Compound; Symmetry; Case; Method; Distance from the Ba atom to its nearest neighbour, N (charge +1) [Å]; Displacement of the Ba atom from the lattice site (charge +1) [Å]; Distance from the Ba atom to its nearest neighbour, N (charge -3) [Å]; Displacement of the Ba atom from the lattice site (charge -3) [Å]
tantalum(V) nitride; Cmcm; Ba_Ta center, on the 4c site with 6 N neighbours at a mean 2.08 Å; DD-RSH-CAM; 2.62; 0.80; 2.41; 2.02